gaseous CoCp(thf), name: (cyclopentadienyl)(tetrahydrofuran)cobalt by ωB97M-V//ωB97X-D3(BJ) (remark: the ion is at best metastable) -> Co 4s share of the extra electron's orbital in the fragmented anion 76 %, share of the extra electron's orbital in the fragmented anion that lies outside the free atoms' occupied shells 19 %, root-mean-square radius of the extra electron's orbital in the fragmented anion 2.2 Å
fluorine interstitial close to the amorphous Al2O3/amorphous InGaZn4O7 interface, on the a-Al2O3 side, 5.3 Å from interface 1, bonds to Al: 2 at charge +1, 1 at charge -1 by HSE06 (remark: one site in one model; the glass itself may hold the carrier; includes a wider rearrangement of the stack; involves a charge at which the stack's own anions bond to each other; its depth differs with its charge; this method missed its lab check) -> transition level above valence band of amorphous InGaZn4O7 (+1/-1) 0.97 eV, transition level below conduction band of amorphous InGaZn4O7 (+1/-1) 1.51 eV, transition level above valence band of amorphous Al2O3 (+1/-1) 1.12 eV, transition level below conduction band of amorphous Al2O3 (+1/-1) 4.32 eV
interstitial O near the interface of amorphous HfO2 on amorphous InGaZn4O7, 0.3 Å into the amorphous HfO2 from interface 2, bonded to 1 O at charge +2, bonded to 1 Hf + 1 In + 1 Zn at charge -2, Fermi level at the VBM of amorphous InGaZn4O7, against O2 molecules by HSE06 (remark: one site in one model; includes a wider rearrangement of the stack; its depth differs with its charge; not checked against measurements) -> formation energy (charge +1) -0.81 eV
hydrogen interstitial (H_i) in amorphous In-Ga oxide with In:Ga = 1:2, number of atoms: 180, sample index: 4 by HISS + transition-state theory with r²SCAN prefactors (remark: a learned potential made the glass; the activation energy is too high, to judge by measurements) -> log10 of the defect's diffusivity in cm²/s (charge +1, at 300 °C) -15.5, log10 of the defect's diffusivity in cm²/s (charge +1, at 400 °C) -13.4
gaseous Ti(NCO)(NMe2)3, name: tris(dimethylamido)(isocyanato)titanium by binary-encounter-Bethe (BEB) theory on G0W0 levels//ωB97X-D3(BJ) (remark: not checked against measurements) -> total electron-impact ionization cross section at 10 eV 0.617 Å², total electron-impact ionization cross section at 12 eV 1.99 Å², total electron-impact ionization cross section at 15 eV 4.94 Å², total electron-impact ionization cross section at 20 eV 12.3 Å², total electron-impact ionization cross section at 30 eV 23.2 Å², total electron-impact ionization cross section at 50 eV 32.3 Å²
Si, Sb_Si-Pt_Si associate, charge 0, spin 1/2, about Cs symmetry, nucleus: Si with 4 Si at 2.35 to 2.37 Å, 3.85 Å from the atom with the most spin, mean of 2 alike by DD-PBE0 on HSE06 geometries (remark: the isotropic part lacks core polarization) -> isotropic ²⁹Si hyperfine coupling a -35.9 MHz, axial ²⁹Si hyperfine coupling b (A∥ = a + 2b) -4.68 MHz
VN (P-6m2), Be migration by the interstitial mechanism by optB86b-vdW on r²SCAN geometries (remark: not checked against measurements) -> migration barrier (in all three dimensions) 4.92 eV, solution energy at the highest saddle (against bulk Be) 6.82 eV
interstitial H near the interfaces of ZrO2 on an interfacial SiO2 layer on Si(001), 2.7 Å inside a-SiO2, from interface 3, the second interface of SiO2 with ZrO2, bonded to 1 O in the +1 charge state and to 1 Si in the -1 state by HISS (remark: one site in one model; the same calculation in HSE06 missed its lab check) -> transition level above valence band of Si (+1/-1) 0.94 eV
an NbOI2-type monolayer of NbOBr2, at -1% biaxial strain, relaxed from a polar start by r²SCAN+rVV10 (remark: not checked against measurements) -> calculated band gap 1.07 eV
PbTiO3 in its perovskite form, (111)-oriented film under 0% biaxial strain, space group Cm by r²SCAN+rVV10 (remark: not checked against measurements) -> effective coordination number of Ti 5.1, largest displacement of Ti from its ideal site 0.27 Å, largest displacement of O from its ideal site 0.02 Å
gas-phase dissociation SiCl3(OtBu) → SiCl3 + OtBu by CCSD(T)//ωB97X-D3(BJ) (remark: not checked against measurements) -> bond dissociation energy at 0 K 5.21 eV
amorphous InGaZnO4, H atom (neighbours Ga at 1.74 Å (which has 4 O), Zn at 1.79 Å (4 O); nearest O at 2.45 and 2.48 Å) at an O vacancy holding one H (charge 0; as H on metal; the missing O was bonded to 2 In and 1 Zn; nearest metals In at 2.0 Å, In at 2.0 Å, Zn at 2.2 Å, Ga at 2.9 Å and Ga at 3.0 Å) by HSE06 on r²SCAN geometries (remark: not checked against measurements; a learned potential made the glass; it may ionize in a larger cell; this form is never the stable one in HSE06) -> isotropic ¹H hyperfine coupling 68.3 MHz, principal ¹H hyperfine value (smallest in size) 64.6 MHz, principal ¹H hyperfine value (middle in size) 65.0 MHz, principal ¹H hyperfine value (largest in size) 75.4 MHz